Simulation summary

With r2SCAN+D4, we obtain for Al5P3As2 (R3m, no. 160) a hole conductivity effective mass (directional harmonic mean) of 0.380 m_e.

Calculations on Sr3Ca3PbS8 (R-3m) with rev-vdW-DF2 (remark: doubtful: the gap is so narrow that the bands may be inverted) yield a hole conductivity effective mass (directional harmonic mean) of 0.380 m_e.

With LAK, we obtain for gold vanadium telluride (Au3VTe4) (P-43m, no. 215) a hole conductivity effective mass (directional harmonic mean) of 0.294 m_e.

With DFT (r2SCAN), we obtain for Li2B2STe2Se (C2, no. 5) a hole conductivity effective mass (directional harmonic mean) of 0.357 m_e.

With DFT (r2SCAN), we obtain for scandium indium sulfide (ScInS2) (R-3m, no. 166) a hole conductivity effective mass (directional harmonic mean) of 0.292 m_e and an E − E(R3m) of -7.69 meV per atom.

Calculations on Ca2SiGeO6 (Pmc2_1, no. 26) with DFT (r2SCAN) yield a hole conductivity effective mass (directional harmonic mean) of 5.526 m_e, a polycrystalline shear modulus in the Voigt-Reuss-Hill approximation of 42.60 GPa, an E_VRH of 106.4 GPa, a Hill-averaged Poisson ratio of 0.248 and a polycrystalline P-wave velocity of 5.948 km/s.

Calculations on In2Al5P7 (I-4m2) with DFT (r2SCAN) yield a hole conductivity effective mass (directional harmonic mean) of 0.355 m_e.

Calculations on AcGaF6 (R-3m) with TASK (remark: doubtful) yield a hole conductivity effective mass (directional harmonic mean) of 2.720 m_e.

Calculations on Cs2AgRhF6 (Fm-3m) with DFT (r2SCAN) (remark: doubtful) yield a hole conductivity effective mass (directional harmonic mean) of 6.966 m_e.

With DFT (r2SCAN), we obtain for SrCaHgP2 (Cmc21) a hole conductivity effective mass (directional harmonic mean) of 0.251 m_e.

Calculations on K3MgCdBiO6 (C2, no. 5) with DFT (r2SCAN) (remark: doubtful) yield a hole conductivity effective mass (directional harmonic mean) of 2.067 m_e.

Calculations on In2PAs (I-42d) with DFT (r2SCAN) yield a hole conductivity effective mass (directional harmonic mean) of 0.100 m_e.

With DFT (r2SCAN), we obtain for lithium gold phosphide (LiAuP2) (C2/m, no. 12) a hole conductivity effective mass (directional harmonic mean) of 0.291 m_e.

Calculations on cesium strontium ruthenium oxide (Cs2SrRuO6) (Fm-3m, no. 225) with HSEsol (remark: doubtful) yield a hole conductivity effective mass (directional harmonic mean) of 3.890 m_e.

With DFT-PBEsol, we obtain for CaTlInBrCl3 (Cm) a hole conductivity effective mass (directional harmonic mean) of 1.599 m_e, a frequency of the highest optical mode at Γ in the computed cell of 240.5 cm^-1 and an excess enthalpy over a mechanical mixture of Cm CaTlInBr4 and Cm CaTlInCl4 of 5.750 meV per atom.

Calculations on BAl2P2As (P3m1, no. 156) with DFT (r2SCAN) yield a hole conductivity effective mass (directional harmonic mean) of 0.322 m_e.